First-principles data

| Compound | Symmetry | Case | Method | Remark | Result |
|---|---|---|---|---|---|
| ordered CuAl₀.₅Ga₀.₅O₂ | P312 | - | revPBE | doubtful: it includes the strain energy of another functional's geometry | formation energy -1.50 eV/atom |
| Ge₂SiN₄ | Pm | uniaxial strain ∥ [010]: +2% | PBE+D3(BJ) | - | mean electron effective mass 0.34 m_e |
| double perovskite Ca₂FeReO₆ | - | - | PBE+U | - | formation energy -2.57 eV/atom |
| CsLiCrO₄ | F4̄3m | - | AM05 | - | bulk modulus 35 GPa |
| GaInNSb | P4/mmm | - | DFT-LDA | - | lowest optical phonon at the zone centre (negative if imaginary) -337.2 cm⁻¹ |
| FePd₃Ni₃Al | P4̄m2 | - | DFT (PBEsol) | - | density of states within about 0.2 eV of the Fermi level 0.747 states/eV per atom; spin polarisation near the Fermi level -41.20 %; largest spin moment on one atom 3.052 μB |
| La₇Mn₂Al | P4/mbm | - | DFT (PBE) | - | volume 30.6 Å³/atom |
| ordered Sn₀.₅Ge₀.₂₅Si₀.₂₅O₂ | Cmm2 | - | DFT (PBE) | - | mean electron effective mass 0.22 m_e |
| ordered Hf₀.₅Zr₀.₅N | P6̄m2 | P6̄m2 atomic arrangement with 17% mixed pairs | DFT-LDA | doubtful: the k-mesh, or the interpolation on it, may be too coarse | density of states within about 0.4 eV of the Fermi level 0.265 states/eV per atom |
| CuPt-ordered Ga₀.₅Al₀.₅As | - | - | DFT (PBE) | - | volume 23.6 Å³/atom |
| K₂NaGaAs₂ | Ibam | -3% equibiaxial strain in (001) | SCAN | doubtful | hole mass (harmonic mean over directions) 0.489 m_e |
| SiP₂O₇ | P6₃/m | +2% (0001) biaxial strain, out-of-plane dimension fixed | HSE06@PBE | - | computed smallest direct gap 7.869 eV |
| MgZnSn2O6 | R3 | +3.6% biaxial strain in the (0001) plane | DFT (PBEsol) | - | hole mass (harmonic mean over directions) 1.929 m_e; mean in-plane stress, positive in tension 11.53 GPa |
| InBP₂ | P4̄m2 | +2% equibiaxial strain in (001) | PBE+D4 | - | computed band gap 0.31 eV |
| cubic PbZrO₃ | Pm3̄m | - | DFT (PBE) | without LO-TO splitting | highest zone-center phonon frequency 520 cm-1 |
| MoCd₃ | Pm3̄m | - | DFT (PBE) | - | computed band gap 0.00 eV |